Calculated properties

compound	space group	functional	remark	result	measured
rhombohedral Hg₄NaAs₃	R3̄m	r2SCAN meta-GGA	-	bulk modulus B0 41 GPa	-
rhombohedral Ru₃Pr₃I	R3̄m	r2SCAN meta-GGA	4f moments left out; the magnetic order is undecided	largest local moment 0.64 μB; saturation magnetisation μ_0M_s 0.14 T; absolute value of the spin polarization at EF 3 %; energy of the lowest non-ferromagnetic order relative to the ferromagnetic state 0.0 meV per magnetic atom	-
orthorhombic PbCs₄SBr₄	Pmm2	HSE06 hybrid DFT	-	computed lowest direct bandgap 2.11 eV	-
orthorhombic WCu₂O₄	Fmm2	DD-r2SCANH with spin-orbit coupling	-	minimum direct energy gap less the fundamental gap with the dielectric-dependent hybrid DD-r²SCANH 0.11 eV	-
orthorhombic Ga₂Mg₅	Ibam	DFT (PBE)	-	shear modulus 23 GPa; E 58 GPa	-
trigonal AlCuS₂	P3m1	HSE06 hybrid DFT	-	computed lowest direct bandgap 2.79 eV	AlCuS2 (I-42d): band gap 3.4 eV
rhombohedral Ho₄Sr₃O₉	R32	r2SCAN meta-GGA	4f moments left out	magnetic moment 0.00 Bohr magnetons per atom	-
rhombohedral Sn₃Ag₄Se₅	R3̄m	DFT (PBE)	-	computed lowest direct bandgap 0.41 eV	-